{"compound": "grain-boundary diffusion of Si along the Σ11 (113)[1-10] symmetric tilt boundary of fcc Al", "method": "GGA-PBEsol", "remark": "the same calculation in r2SCAN missed its lab check", "energy of substitutional Si relative to the lowest-energy Si configuration there [eV]": 0.00, "relative stability of the Si_Al–V_Al pair (energy above the most stable Si state there) [eV]": 0.66, "Si interstitial(cy) energy relative to the Si ground-state configuration there [eV]": 1.00}